DFT results

B3LYP gives rutile GeO2 in P42/mnm (+2% uniaxial strain along [110], other dimensions held) a calculated energy gap of 3.74 eV. Experimentally, unstrained GeO2 (rutile, P42/mnm) has a band gap of 4.6 eV. PET-OMat-S (machine-learned potential) predicts that tetragonal CeMnGe in #129 has a maximum zone-centre phonon frequency ω_max of the modelled cell of 254.6 cm⁻¹.